Sn2HfNbO6 [Fm-3m]; MACE-MPA-0 (machine-learned potential); elastic constant C11 264.5 GPa; elastic constant C12 101.0 GPa; elastic constant C44 -78.21 GPa